Crystal & Symmetry & Case & Functional & Remark & Result \\
\hline
rutile SnO$_{2}$ & No. 136 & aluminum substitutional on tin & DFT-HSE06 & - & Al–O nearest-neighbour bond length for charge -1 1.96 angstrom; aluminum displacement from the lattice site in the -1 charge state 0.00 angstrom \\
cubic Y$_{2}$O$_{3}$ & No. 206 & aluminum interstitial & DFT-r2SCAN & this charge state isn't settled & Al–O nearest-neighbour bond length for charge +2 1.74 angstrom; Al–O nearest-neighbour bond length for charge 0 1.86 angstrom; Al–O nearest-neighbour bond length for charge -1 1.82 angstrom \\